{"formula": "Zn-for-Ta substitution in amorphous TaB2", "case": "averaged over sites", "xc": "RPBE on r2SCAN geometries", "remark": "not checked against measurements; a learned potential made the glass; some hops end in hardly any well; only 2 sites gave a value; sites were chosen for an easy hop of the host's atom", "vacancy exchange barrier with a neighboring Ta vacancy [eV]": 0.30}
{"formula": "Ga on Ta's site in amorphous Ta75Si25", "case": "mean over sites", "xc": "PBEsol on r2SCAN geometries", "remark": "not checked against measurements; a learned potential made the glass; some hops end in hardly any well; only 2 sites gave a value; sites were chosen for an easy hop of the host's atom", "vacancy exchange barrier with a neighboring Ta vacancy [eV]": 0.44, "activation energy of the vacancy hop relative to that of Ta itself (difference in barriers minus vacancy binding) [eV]": 0.17}
{"formula": "K-for-Ta substitution in amorphous Ta50C25N25", "case": "averaged over sites", "xc": "PBEsol on r2SCAN geometries", "remark": "not checked against measurements; a learned potential made the glass; some hops end in hardly any well; only 1 site gave a value; sites were chosen for an easy hop of the host's atom", "vacancy exchange barrier with a neighboring Ta vacancy [eV]": 0.21}